{"formula": "ordered Cd₀.₅Zn₀.₅Cl₂", "sg": "C2/m", "case": "sheet, 2-layer slab", "xc": "HSE06@PBE", "electron affinity [eV]": 3.57}
{"formula": "ZrSe2", "case": "sheet", "xc": "r2SCAN meta-GGA", "ionization potential [eV]": 5.85}
{"formula": "cubic CdTe", "sg": "F-43m", "xc": "DFT-LDA", "lattice constant a [Å]": 6.422, "density [g/cm³]": 6.018, "mean distance to the nearest neighbour [Å]": 2.781, "mean distance from Te to its 4 nearest neighbours [Å]": 2.781, "expt.": "a = 6.486 Å (300 K), density 5.85 g/cm³ (polycrystal, hot-pressed)"}
{"formula": "ordered Hf₀.₅Ti₀.₅O₂", "sg": "I4₁md", "xc": "DFT (PBE)", "highest zone-centre vibration of the computed cell [cm⁻¹]": 781.9}
{"formula": "ordered In₀.₅Ga₀.₅N", "sg": "P3m1", "case": "(11-20)-oriented surface, 6.7 Å thick layer", "xc": "DFT (PBEsol)", "electron affinity [eV]": 4.61}
{"formula": "sphalerite ZnSe", "case": "V_Se× center, 32-atom simulation cell, Zn-rich chemical potentials", "xc": "SevenNet-0+D3(BJ) (machine-learned potential)", "formation energy [eV]": 2.45}
{"formula": "Ga₂AlP₂As", "sg": "P3m1", "xc": "PET-MAD-S 1.6 (machine-learned potential)", "shear modulus (Hill average) [GPa]": 45.73, "Young's modulus (Hill average) [GPa]": 113.8, "elastic constant C11 [GPa]": 143.3, "elastic constant C12 [GPa]": 43.62, "elastic constant C13 [GPa]": 34.57, "elastic constant C33 [GPa]": 155.2}
{"formula": "InGaSe2", "sg": "R3m", "case": "sheet, 2 layers", "xc": "PET-OMAD-S+D3(BJ) (machine-learned potential)", "cleavage energy [J/m²]": 0.50}